Formula & System & Functional & Remark & Result \\
\hline
slab model of the orthorhombic Pca21 Hf$_{0.5}$Zr$_{0.5}$O$_2$ (010) surface (free-standing, 6 cation layers) & polar axis c, Hf and Zr in alternate planes, 2×1 cell, bare, doped with 2 Gd for Hf and 1 O vacancy per 53 Å² cell, dopants in the second cation layer & r2SCAN+rVV10 & not checked against measurements; includes a move of the O vacancy to the surface & mean change on doping in the bond vectors of cation layer 1 (counted from the face near the dopants) 0.58 Å; mean change on doping in the bond vectors of cation layer 2 (counted from the face near the dopants) 0.68 Å; mean change on doping in the bond vectors of cation layer 3 (counted from the face near the dopants) 0.38 Å; mean change on doping in the bond vectors of cation layer 4 (counted from the face near the dopants) 0.10 Å; mean change on doping in the bond vectors of cation layer 5 (counted from the face near the dopants) 0.03 Å; mean change on doping in the bond vectors of cation layer 6 (counted from the face near the dopants) 0.01 Å \\
amorphous-phase La$_2$Si$_2$O$_7$ & one triplet O2 molecule, at one cell's bottleneck, in a ring of 3 La, 2 Si and 5 O atoms, centred 1.63 Å from the nearest atom of the undisturbed glass, closest contact O to O 2.34 Å, at the transition state & r2SCAN+rVV10 & a learned potential made the glass; bonds of the glass change; the search can miss sites where the gas takes an electron or reacts; one of the path's saddles is unconfirmed, so the barrier may be too low; a lower path may be missing & Bader charge of the molecule -0.23 e; share of the free molecule's spin that stays on it 0.89; bond length in the molecule 1.246 Å; largest displacement of an atom of the glass 1.40 Å; strain energy of the glass 1.50 eV \\